First-principles data

With r2SCAN, we obtain for CoSi2/Si(001) contact with the sevenfold interface structure and As dopant atoms on interfacial Si sites (at a coverage of 1.69 × 10¹⁴ atoms cm⁻²) (remark: the contact is strongly strained; an idealized interface; this method failed its lab check) an energy change on moving the impurity from the main interface site to a substitutional site in the silicon interior of 0.53 eV, an energy change on moving the dopant from the main interface site to the Si lattice site in the seventh atomic layer on the Si side of 0.39 eV, an energy for Si-site substitution in the third atomic layer of Si with respect to the main interfacial site of 0.00 eV, a site energy when replacing a host atom in the second silicon atomic layer, with the main interface site taken as zero of 0.19 eV, a substitutional impurity energy in the first atomic plane of silicon, referenced to the principal interfacial site of 0.20 eV and an energy for Si-site substitution in the CoSi2 interior with respect to the main interfacial site of 0.76 eV.
With HSE06 + SOC, we obtain for In0.0625Al0.25Ga0.6875N/In0.125Al0.75Ga0.125N on AlN(0001) a conduction band discontinuity ΔEc (positive if higher in In0.125Al0.75Ga0.125N) of 0.368 eV, a computed band gap Eg of In0.0625Al0.25Ga0.6875N of 3.553 eV and a computed band gap Eg of In0.125Al0.75Ga0.125N of 4.123 eV.
With r2SCAN, we obtain for the interface between TiSi and InAs (110) an interface energy per unit area of 0.84 J m-2.
With r2SCAN, we obtain for the interface between VGe2 and Ge (110) an interface energy per unit area of 0.91 J m-2.
With r²SCAN with hybrid band edges, we obtain for the amorphous La0.9Hf0.1O1.55–Si interface (remark: a learned potential made the glass; this method failed its lab check) a conduction band discontinuity ΔEc (positive if higher in La0.9Hf0.1O1.55) of 1.825 eV and a valence band discontinuity ΔEv (positive if higher in Si) of 2.216 eV.
Calculations on amorphous ZrO2 with a crystalline IrMo metal gate, with 7 O/nm² at the interface with r²SCAN with HSE06 band edges (remark: a learned potential made the glass; doubtful) yield a φBp of 2.687 eV.
With r²SCAN+rVV10 with HSE06 band edges, we obtain for Rh (111)/corundum-structured Al2O3 (0001) a φBn of 5.54 eV.
Calculations on N-for-Si substitution at the TiSi2(311)/Si(111) interface, TiSi2 in the C54 phase (at a coverage of 1.3 × 10¹⁴ atoms cm⁻²) with r2SCAN (remark: another sort of site lies lower; the contact is strongly strained; an idealized interface; this method failed its lab check) yield an energy at an interstitial site in the interface with respect to the main interfacial site of -0.14 eV, a relative energy of an impurity replacing Si in the first atomic layer of C54 TiSi2, with respect to the main interface site of 0.00 eV, an energy required to move the impurity from the main interface site to a substitutional Si site in bulk C54-TiSi2 of 2.21 eV and a relative energy of the interstitial in the interior of C54-TiSi2 (main interface site = 0) of 0.81 eV.
With r²SCAN with HSE06 band edges, we obtain for the interface between Ti3Au and Si (111) (remark: this method failed its lab check) a φBn of 0.23 eV and a φBp of 0.89 eV.
With r²SCAN+rVV10, we obtain for CdPSe3/WSe2 bilayer an Eb of 14.88 meV/Å^2, an interlayer distance of 3.541 Å and an interface dipole potential step of -0.005 eV.
With a dielectric-dependent hybrid + SOC, we obtain for AgNbO3/NaNbO3 on NaNbO3(001) (remark: this method failed a lab check: barrier for electrons) a conduction band discontinuity ΔEc (positive if higher in NaNbO3) of 0.323 eV.
With r²SCAN+rVV10 with HSE06 band edges, we obtain for the NiSi2 (111)/AlF3 (10-11) contact (remark: this method failed a lab check: a barrier's change between two metals on one substrate) a φBn of 3.75 eV and a φBp of 7.00 eV.
Calculations on the Cr (111)/La2O2S (0001) contact with r²SCAN+rVV10 with HSE06 band edges (remark: this method failed a lab check: a barrier's change between two metals on one substrate) yield a φBn of 1.29 eV and a φBp of 2.80 eV.
Calculations on BPO4 (100) with a Ti5Si4 (001) overlayer with r²SCAN+rVV10 (remark: this method failed a lab check: work of separation) yield an ideal work of separation (W_sep) of 1.17 J m-2.
Calculations on Al in place of Si at the interface of TiSi(001) on Si(111) (1.95×10¹⁴ per cm²) with r2SCAN (remark: a nearly equal site gives another shift; an idealized interface; this method failed its lab check) yield a Schottky barrier height for electrons of 0.63 eV and a p-type Schottky barrier height of 0.14 eV.
Calculations on Pnma BaSi2O5(100) on F-43m CdTe(111)B with r²SCAN+rVV10 yield an ideal work of separation (W_sep) of 0.71 J m-2, a minimum interfacial distance of 2.23 Å and an interfacial dipole energy of -1.91 eV.
With r²SCAN+rVV10 with HSE06 band edges, we obtain for La2O2Te (103) with a Gd3Ga5O12 (110) overlayer (remark: 4f levels left out) a valence band discontinuity ΔEv (positive if higher in Gd3Ga5O12) of -2.78 eV and a conduction band discontinuity ΔEc (positive if higher in Gd3Ga5O12) of -0.20 eV.
Calculations on the interface of AlSb with HgxCd1−xSe (x = 0.3125), coherently strained to (110)-oriented Hg0.3125Cd0.6875Se with HSE06 + SOC yield a valence band discontinuity ΔEv (positive if higher in AlSb) of 0.883 eV, a computed band gap Eg of AlSb of 1.481 eV and a computed band gap Eg of Hg0.3125Cd0.6875Se of 0.811 eV.
With r2SCAN, we obtain for amorphous HfO2 with a Pd3Rh metal gate (remark: a learned potential made the glass; this method failed a lab check: effective work function on HfO₂) an effective work function of the metal on the dielectric of 4.948 eV.
With dielectric-dependent PBE0, we obtain for the amorphous B0.6Zn0.4O0.79N0.34–Si interface (remark: a learned potential made the glass; this method failed its lab check) a computed insulator bandgap Eg of 5.412 eV.
Calculations on GeAsSe (001) with a LuNbO4 (010) overlayer with r²SCAN+rVV10 with HSE06 band edges yield a valence band discontinuity ΔEv (positive if higher in LuNbO4) of -2.04 eV and a conduction band discontinuity ΔEc (positive if higher in LuNbO4) of 0.89 eV.
Calculations on the amorphous HfMgO3–4H-SiC interface with r2SCAN (remark: a learned potential made the glass) yield a dielectric film density of 6.857 g/cm³ and a relative permittivity of the insulating film at optical frequencies of 3.622.
With r²SCAN+rVV10 with HSE06 band edges, we obtain for cubic LaAlO3 (110) with a LaCrO3 (001) overlayer a valence band discontinuity ΔEv (positive if higher in LaCrO3) of 0.95 eV and a conduction band discontinuity ΔEc (positive if higher in LaCrO3) of 0.49 eV.
With r²SCAN with HSE06 band edges, we obtain for the interface between Rh2Sn and Si (111) (remark: this method failed its lab check) a φBn of 0.62 eV and a φBp of 0.50 eV.
With r²SCAN+rVV10, we obtain for a Ti (10-10) contact to monolayer WSi2N4 (remark: the sheet didn't stay whole) an unrelaxed W_sep of 0.892 J m-2, an interlayer distance of 2.32 Å, a contact work function of 3.975 eV and a vacuum level change (sheet-covered minus bare surface) of -0.884 eV.
With r2SCAN, we obtain for the amorphous Hf0.7Nb0.3O1.56N0.39–SiGe3 interface (remark: a learned potential made the glass; this method failed its lab check) a dielectric film density of 7.808 g/cm³ and a relative permittivity of the insulating film at optical frequencies of 4.992.
Calculations on InGaN2 (100) [wurtzite (11-20)] with an Ir (110) overlayer with r²SCAN+rVV10 yield a minimum interfacial distance of 1.94 Å and an interfacial dipole energy of 0.96 eV.
Calculations on the A15 W (111)/Pr2O2Se (0001) contact with r²SCAN+rVV10 with HSE06 band edges (remark: this method failed a lab check: a barrier's change between two metals on one substrate; 4f levels left out) yield a φBn of 1.06 eV and a φBp of 1.94 eV.
With r²SCAN+rVV10, we obtain for Ag (001)/YTaO4 (010) (remark: this method failed a lab check: a work of adhesion's change between two substrates) a separation work of 0.55 J m-2, a work of adhesion (limited to the metal's work of cohesion) of 0.55 J m-2 and a Young–Dupré contact angle of 125 °.
Calculations on Zr3GeO8 (001) with a NiSi (001) overlayer with r²SCAN+rVV10 (remark: this method failed a lab check: work of separation) yield an ideal work of separation (W_sep) of 1.82 J m-2.
With r²SCAN with hybrid band edges, we obtain for the amorphous Hf0.6Y0.4O1.8–GaN interface (remark: a learned potential made the glass; this method failed a lab check: barrier for electrons) a conduction band discontinuity ΔEc (positive if higher in Hf0.6Y0.4O1.8) of 1.65 eV.
With HSE06 + SOC, we obtain for the interface of Al0.4375Ga0.5625As0.6875P0.3125 with GaAs1−xPx (x = 0.8125), coherently strained to (110)-oriented GaP a conduction band discontinuity ΔEc (positive if higher in GaAs0.1875P0.8125) of 0.376 eV, a valence band discontinuity ΔEv (positive if higher in Al0.4375Ga0.5625As0.6875P0.3125) of 0.151 eV, a computed band gap Eg of Al0.4375Ga0.5625As0.6875P0.3125 of 1.499 eV and a computed band gap Eg of GaAs0.1875P0.8125 of 2.025 eV.